First-principles data

HSE06 ΔSCF on r2SCAN geometries gives a defect pair of Zn on the Ga site and Sn on the Ga site in zinc-blende gallium arsenide [F-43m] (charge 0, atom: As with 2 Ga at 2.44 Å, 1 Zn at 2.45 Å and 1 Sn at 2.58 Å, 2.5 Å from the defect) (remark: such values missed their lab check; one k-point can split like atoms by about 0.3 eV) an EB(As 3d) − EB(As 3d, perfect crystal) of -0.01 eV.

PBEsol ΔSCF on r2SCAN geometries gives Ru on the Ga site in CuAu-type In0.5Ga0.5As (In and Ga in alternate (001) planes (the real alloy is mostly random), charge +1, atom: As with 1 Ru at 2.37 Å, 1 Ga at 2.53 Å and 2 In at 2.67 Å, 2.4 Å from the defect) (remark: such values missed their lab check; one k-point can split like atoms by about 0.3 eV) an EB(As 3d) − EB(As 3d, perfect crystal) of 0.23 eV.